First-principles data

We ran DFT-PBEsol on Al2SSe2 (I41md, #109) (under 2 GPa) and found that its volume is 25.1 Å³/atom.